Within r²SCAN+rVV10, calibrated, LiFeP [P4/nmm] (element: Fe) is found to have a ⁵⁷Fe isomer shift of 0.24 mm/s.